Simulation summary

Compound & Space group & Method & Conduction-band effective mass [m_0] \\
\hline
PZT 25/75 & I4mm & r2SCAN, without spin-orbit coupling, over all directions & 1.21 \\